Simulation summary

Q: What does DFT-LDA give for a neutral vacant indium site (site 2 of 2) in In1 S1 Sb1 Te2 in P1, no. 1 (30-atom cell, from the pure elements) (remark: doubtful: it includes the strain energy of another functional's geometry)?
A: The defect formation enthalpy ΔHf is 2.2 eV.

Task: estimate the GGA-PBEsol result for Br substituting for O in Ni2GeO4 in Fd-3m (1 in 16).
Answer: substitutional energy 4.0 eV

Q: What does SevenNet-l3i5 (machine-learned potential) give for a neutral O interstitial in Sc4InAlN6 in P2/m (24-atom cell, from the pure elements)?
A: The defect formation enthalpy ΔHf is 0.5 eV.

Task: estimate the r²SCAN result for arsenic substituting for selenium in a sheet of H2 S2 Se1 Th2 (1 in 4).
Answer: total magnetization of the cell 1 μB and maximum local spin moment 0.376 μB

Task: estimate the BEEF-vdW result for a neutral lithium interstitial defect in Ag1 Cl6 Na1 in P-1, no. 2 (32-atom cell, from the pure elements) (remark: doubtful: it includes the strain energy of another functional's geometry).
Answer: defect formation enthalpy ΔHf -3.3 eV

Task: estimate the r²SCAN result for a neutral vacant silver site (5-fold site) in Ag4 Sr1 in I4/mmm, no. 139 (25-atom cell, Ag-rich).
Answer: defect formation enthalpy ΔHf 0.6 eV

Task: estimate the rVV10 result for a neutral tin-on-hafnium antisite defect (site 1 of 4) in Hf4 Se9 Sn1 Te1 in Cm, no. 8 (30-atom cell, from the pure elements).
Answer: defect formation enthalpy ΔHf 3.2 eV

Task: estimate the r²SCAN result for a (0001) slab of In2 Te1 in P-3m1, no. 164 (5.5 Å film).
Answer: E_surf 0.3 J/m2